| compound | case | method | remark | segregation energy from a substitutional site in bulk MoSi2 (negative if bound) [eV] |
|---|---|---|---|---|
| substitutional Al on the Si sublattice at the (211) twin boundary in C11b MoSi₂ | X_Si substitutional at the GB, distance to GB plane 3.4 Å, one X atom per 0.85 nm² | r2SCAN | not checked against measurements | 0.03 |